crystal & space group & system & theory & remark & result \\
\hline
(100) In$_5$Ni$_2$Zr surface & No. 139 & 10.8 Å slab & r2SCAN & - & WF 4.27 eV \\
(10-10) ZnPd$_5$ surface & No. 189 & 8.2 Å slab & PBEsol & - & WF 4.79 eV \\
TaMoS2Se2 & P2/m & sheet, 2 layers & rev-vdW-DF2 & - & near-Fermi-level density of states (DOS, window half-width ≈ 0.2 eV) 0.590 states/eV per atom \\
Ti5Pd & P2/m & - & PBEsol & - & volume 16.0 Å³ per atom \\
Co$_2$Fe$_3$ & No. 139 & - & PBEsol & - & formation energy from the elements -0.02 eV/atom \\
ordered Sn$_{0.4}$Ge$_{0.3}$Si$_{0.3}$ & No. 8 & neutral Sn-site vacancy (VSn) (next to 4 Ge), 30 atoms per supercell, pure elements as reference & PET-OMat-S+D3(BJ) (machine-learned potential) & - & formation enthalpy -0.26 eV \\
wurtzite-derived magnesium germanium nitride & - & substitutional Be on the Ge site (BeGe), substitution level 1/8 & HSE06 & doubtful: it includes the strain energy of another functional's geometry & substitutional energy 3.50 eV \\
hP12-tungsten diboride & No. 194 & substitutional Ni on the W site (NiW), substitution level 1/16 & PBEsol & - & near-Fermi-level density of states (DOS, window half-width ≈ 0.4 eV) 0.272 states/eV per atom \\
(100) AlIn$_2$Sr$_2$ surface & No. 12 & 10.4 Å slab & r2SCAN & - & γ$_{surf}$ 0.89 J/m^2 \\
VPd5 & Cmmm & - & MS-PBEl & - & near-Fermi-level density of states (DOS, window half-width ≈ 0.2 eV) 1.023 states/eV per atom; spin polarization ratio near the Fermi energy 37.82 %; largest local magnetic moment (spin contribution) 1.503 Bohr magnetons \\
B$_4$CO$_4$ & - & (110) surface slab, approximately 12 Å thick, indexed in the ordered unit cell, with S on the outermost O sites & r2SCAN & - & calculated smallest valence-to-conduction band gap at the same k-point 2.862 eV \\
CuHf$_2$Ge & No. 11 & - & r2SCAN+D3(BJ)-ATM & - & calculated band gap 0.00 eV \\